First-principles data

1. Pb3ZnS4 in R-3m: PBEsol single-crystal elastic constant C11 71.77 GPa, single-crystal elastic constant C12 70.71 GPa, single-crystal elastic constant C13 53.42 GPa, single-crystal elastic constant C33 100.6 GPa, single-crystal elastic constant C44 30.16 GPa